Computed values

GaKSbH (P3m1) by DFT (r2SCAN) -> average volume per atom 24.6 A^3/atom
Re₃C (P6₃/mmc) by DFT (r2SCAN) -> average volume per atom 12.4 A^3/atom